DFT results

NaLiGeTeO6 (space group R3, No. 146) was studied in DFT (PBEsol), where its Debye temperature from elastic constants equals 396.1 K.